Q: What does r2SCAN+D3(BJ)-ATM+SOC give for Cs2CaCl2I2 in I4/mmm?
A: The formation energy per atom is -2.35 eV atom⁻¹.